Formula & Space group & System & Theory & Remark & Result \\
\hline
ordered Ga$_{0.2}$Al$_{0.8}$As(010) surface & Cm, no. 8 & 6.0 Å thick & DFT (r2SCAN) & - & ⟨d$_{NN}$⟩ 2.436 angstrom; slab thickness d between the centres of the outermost atoms 4.475 angstrom; minimum nearest-neighbour distance 2.417 angstrom \\
MgTe & - & (11-20) film, about 9 Å thick, with Se for the outermost Te & DFT (PBEsol) & - & ⟨d$_{NN}$⟩ 2.584 angstrom; separation of the outermost nuclei along the surface normal 6.586 angstrom; nearest-neighbour distance from a substitution site to the rest of the slab 2.509 angstrom \\
ordered Cd$_{0.2}$Zn$_{0.8}$S$_{0.2}$Te$_{0.8}$(100) surface & Imm2, no. 44 & 6.5 Å thick & DFT (PBE) & - & ⟨d$_{NN}$⟩ 2.529 angstrom; slab thickness d between the centres of the outermost atoms 4.739 angstrom; minimum nearest-neighbour distance 2.283 angstrom \\
TiVO$_4$(010) surface & Cmmm, no. 65 & 6.6 Å thick & DFT (PBE) & - & ⟨d$_{NN}$⟩ 1.847 angstrom; slab thickness d between the centres of the outermost atoms 5.889 angstrom; minimum nearest-neighbour distance 1.778 angstrom \\
ordered RuGe$_{0.5}$Si$_{0.5}$(001) surface & P2$_1$, no. 4 & 14.5 Å thick & DFT (PBE) & - & ⟨d$_{NN}$⟩ 2.419 angstrom; slab thickness d between the centres of the outermost atoms 13.58 angstrom; minimum nearest-neighbour distance 2.344 angstrom \\
Mo & Im-3m & (001) surface, 6.3 Å film & DFT (PBE) & - & ⟨d$_{NN}$⟩ 2.609 angstrom; slab thickness d between the centres of the outermost atoms 4.413 angstrom; minimum nearest-neighbour distance 2.609 angstrom \\
In3Al2P5 & R3m & (11-20) surface, 4.1 Å film & DFT (PBE) & - & ⟨d$_{NN}$⟩ 2.397 angstrom; slab thickness d between the centres of the outermost atoms 2.717 angstrom; minimum nearest-neighbour distance 2.309 angstrom \\
ordered Mg$_{0.25}$Cd$_{0.25}$Zn$_{0.5}$O(010) surface & Amm2, no. 38 & 3.9 Å thick & DFT (PBEsol) & - & ⟨d$_{NN}$⟩ 1.941 angstrom; slab thickness d between the centres of the outermost atoms 2.787 angstrom; minimum nearest-neighbour distance 1.916 angstrom \\
CrAu$_3$(111) surface & Pm$\bar{3}$m, no. 221 & 4.7 Å thick & DFT (PBEsol) & - & ⟨d$_{NN}$⟩ 2.764 angstrom; slab thickness d between the centres of the outermost atoms 2.505 angstrom; minimum nearest-neighbour distance 2.764 angstrom \\
ordered HfSe$_{1.5}$S$_{0.5}$ & Cm, no. 8 & 2D sheet, 2-layer stack & PBE+D3(BJ) & - & ⟨d$_{NN}$⟩ 2.606 angstrom; separation of the outermost nuclei along the surface normal 9.278 angstrom; average layer-to-layer distance 6.053 angstrom \\
rock-salt NaBr & Fm-3m & (110) surface, 4.3 Å film & DFT (PBE) & - & ⟨d$_{NN}$⟩ 2.806 angstrom; slab thickness d between the centres of the outermost atoms 2.280 angstrom; minimum nearest-neighbour distance 2.806 angstrom \\
zinc-blende FeN & F-43m & (110) surface, 4.4 Å film & DFT (PBEsol) & doubtful & ⟨d$_{NN}$⟩ 1.752 angstrom; slab thickness d between the centres of the outermost atoms 3.053 angstrom; minimum nearest-neighbour distance 1.731 angstrom \\
B2 HfCo(110) surface & Pm$\bar{3}$m, no. 221 & 4.5 Å thick & DFT (PBE) & - & ⟨d$_{NN}$⟩ 2.495 angstrom; slab thickness d between the centres of the outermost atoms 2.236 angstrom; minimum nearest-neighbour distance 2.495 angstrom \\
Mg2Pb & P-3m1 & (10-10) surface, 8.8 Å film & DFT (r2SCAN) & - & ⟨d$_{NN}$⟩ 3.026 angstrom; slab thickness d between the centres of the outermost atoms 6.439 angstrom; minimum nearest-neighbour distance 3.006 angstrom \\
HfSnO4 & Cmmm & (100) surface, 3.4 Å film & DFT (PBE) & - & ⟨d$_{NN}$⟩ 2.055 angstrom; slab thickness d between the centres of the outermost atoms 2.544 angstrom; minimum nearest-neighbour distance 2.053 angstrom \\
h-TiAl$_2$(010) surface & - & 18.1 Å thick & DFT (PBEsol) & - & ⟨d$_{NN}$⟩ 2.712 angstrom; slab thickness d between the centres of the outermost atoms 16.29 angstrom; minimum nearest-neighbour distance 2.666 angstrom \\